Calculated properties

Formula  Case  Method  Remark  Energy required to break the bond at T = 0 K [eV]
gas-phase dissociation Me2C=CH2 → CH3CCH2 + CH3  parent molecule: isobutene  B2GP-PLYP-D3(BJ)//ωB97X-D3(BJ)  not checked against measurements  4.14